Calculations on Mn at an interstitial site in cubic Ga3AlP4 (space group P-43m, #215) (ordered alloy) with DD-RSH-CAM (remark: this charge state isn't settled) yield a distance from the Mn atom to its nearest neighbour, P (charge +2) of 2.43 Å, a distance from the Mn atom to its nearest neighbour, P (charge +1) of 2.42 Å, a distance from the Mn atom to its nearest neighbour, P (charge 0) of 2.43 Å and a distance from the Mn atom to its nearest neighbour, P (charge -1) of 2.44 Å.